Relaxed structures from a DFT study of a free-standing (112) film of 8 cation layers cut from tetragonal (P42/nmc) ZrO2; indexed on a 3.6 × 3.6 × 5.2 Å cell, bare

They can include metastable forms, forms that only their symmetry keeps from distorting, and reference structures, such as a clean host or a free molecule. Many lattices were held, and may come from another functional. Learned potentials proposed many of the starting structures, and made any amorphous part.

A film (32 O and 16 Zr atoms), relaxed in r2SCAN+rVV10:
48
Lattice="5.0837 0 0 0 7.2749 0 0 0 28" pbc="T T F"
O 1.782 2.169 6.995
O 4.167 5.276 7.314
O 1.703 5.98 7.716
Zr 2.638 0.59 7.772
Zr 2.758 3.919 7.765
O 4.054 2.266 7.86
Zr 0.129 5.729 8.994
O 1.303 3.795 9.246
O 4.03 0.135 9.288
O 1.496 0.784 9.444
Zr 5.022 2.19 9.597
O 3.819 4.185 9.648
O 1.093 5.779 10.953
O 3.687 2.023 11.12
Zr 2.42 0.375 11.33
Zr 2.393 4.161 11.255
O 1.141 2.445 11.479
O 3.528 6.002 11.61
O 1.114 0.278 12.898
O 3.679 3.893 12.92
Zr 4.921 2.286 13.083
Zr 4.923 5.915 13.099
O 1.169 4.347 13.217
O 3.666 0.644 13.293
O 1.125 2.161 14.711
O 3.707 5.733 14.786
Zr 2.378 0.515 14.921
Zr 2.381 4.161 14.905
O 3.658 2.525 15.107
O 1.133 6.187 15.082
O 0.986 4.079 16.394
O 3.681 0.358 16.525
Zr 4.964 2.431 16.675
Zr 4.934 5.918 16.748
O 1.144 0.78 16.883
O 3.635 4.301 17.051
Zr 2.48 0.614 18.407
O 1.277 5.894 18.356
O 4.034 2.024 18.559
O 1.486 2.669 18.714
O 3.845 6.285 18.759
Zr 2.672 4.35 19.01
O 1.51 0.538 20.144
Zr 0.094 2.211 20.23
Zr 0.216 6.157 20.239
O 4.248 4.102 20.287
O 1.629 4.803 20.689
O 4.32 0.634 21.005
